First-principles data

With DD-RSH-CAM, we obtain for a substitutional F impurity at the As site (FAs) in Al8SbAs7 (F-43m) (ordered alloy, 24g Wyckoff site, 4-fold Al coordination, average bond length 2.47 Å) a highest stable charge state of 2 e and a minimum stable charge state of 0.00 e.

With DFT-LDA, we obtain for a bilayer of α-In2Se3-type In2S3 (fourfold side up) on α-In2Se3-type In2S3 (fourfold side down) in AbBcA AcBbA stacking (biaxial strain of -4%, stacking sequence read from the bottom up, capital letters denote anions) (remark: not checked against measurements; a layer's own planes slip at some shifts, so it may keep its form only by symmetry) a stacking energy with respect to AbBcA BaCcB of 66.34 meV per unit cell and an interlayer distance between facing atomic planes of 3.595 Å.

With HSE, we obtain for Cd on Ge's site in rutile GeO2 (P42/mnm) (charge -1, spin 1/2, about D2h symmetry, nucleus: Cd with 6 O at 2.07 to 2.11 Å, part of the defect and with the most spin) (remark: the isotropic part lacks core polarization) a smallest-magnitude eigenvalue of the ¹¹¹Cd hyperfine tensor A of 357 MHz, a cadmium-111 principal hyperfine constant of middle magnitude of 357 MHz and a cadmium-111 principal hyperfine constant largest in magnitude of 635 MHz.

With DD-PBE0 on HSE06 geometries, we obtain for a substitutional Tc impurity at the Al site (TcAl) in wurtzite aluminium nitride (P63mc) (charge +1, spin 1/2, about Cs symmetry, nucleus: Tc with 4 N at 1.90 to 2.07 Å, part of the defect and with the most spin) (remark: not checked against measurements) a ⁹⁹Tc nuclear quadrupole coupling constant (NQCC), eQV_zz/h of -44.9 MHz.

With DD-r2SCAN, we obtain for a Zn–Be defect pair (ZnGa–BeGa) in wurtzite gallium(III) nitride (net magnetization 0 μB (q = 0), 1 μB (q = -1)) (remark: one charge is never the lowest (negative U); from an extrapolated curve; such values missed their lab check) an E_rel (q = 0, from the q = -1 geometry) of 0.71 eV.

With r2SCAN+rVV10, we obtain for the reaction Ge-S + HBr → Ge-Br + H-S of one molecule with one Ge-S bond in amorphous GeS2 (at one 2.21 Å bond picked as typical, with the attacked Ge bonded to 4 S, and the leaving S to 2 Ge at an angle of 98° to the bond, in the product) (remark: a learned potential made the glass; other bonds change too) a Ge(attacked)–S(leaving) distance of 3.89 Å, an interatomic distance from the attacked Ge center to the Br of the reacting molecule of 2.32 Å, a d(Br_molecule–H_transferred) of 3.69 Å and a separation between the departing sulfur and the hydrogen being transferred of 1.35 Å.

Calculations on the aqueous cleavage of the Zr-O bond of ZrF3-OSi(OH)3 (a cluster model of a silicate of Zr) by HF (3 further explicit waters, etchant at 1 mol/L, a path on which the metal first binds the new group) with r2SCAN-D4/SMD//B3LYP-D4 (remark: this method missed its lab check; includes the metal's uptake of water; the metal may hold too few waters; forms with a further bridge, which can be much lower, were left out) yield a Gibbs free energy of association of the separated reactants into the reactant complex at 25 °C of -68.8 kJ mol⁻¹, a ΔG‡(TS1) vs. separated reactants (Zr–F formation + H transfer, 25 °C) of -32.9 kJ mol⁻¹, a G(first intermediate) − G(separated reactants) at 25 °C (intermediate with the bond intact and a new non-water group on the metal) of -78.1 kJ mol⁻¹, a G_rel of the 2nd TS (H transfer, 25 °C, reference: reactants at infinite separation) of -80.4 kJ mol⁻¹, a ΔG of the second intermediate vs. separated reactants (bond intact, new ligand other than H2O on the metal, 25 °C) of -78.4 kJ mol⁻¹ and a ΔG‡ for Zr-O bond cleavage via TS3 measured from the separated reactants at 25 °C of -57.4 kJ mol⁻¹.

With TASK, we obtain for interstitial H near the interface of amorphous Al2O3 on ZnO(11-20) (distance 0.8 Å into ZnO from interface 1, bonding: 1 O at q = +1, 2 Zn at q = -1) (remark: one site in one model; shallow levels aren't counted; its depth differs with its charge) a charge state stable throughout the band gap of ZnO of 1 e.